First-principles data

AlBeNa$_{3}$O$_{8}$Si$_{2}$ (#18); r2SCAN; ΔH$_{f}$: -2.8 eV/atom
WMo2Se6 (P-62m); r²SCAN+D4; net magnetization: 0.0 Bohr magnetons per atom
Bi$_{2}$ClS$_{4}$Sc (#12); r²SCAN+D3; ΔH$_{f}$: -1.2 eV/atom
Ca2MnPtSi (Cmcm); r2SCAN; ΔH$_{f}$: -0.7 eV/atom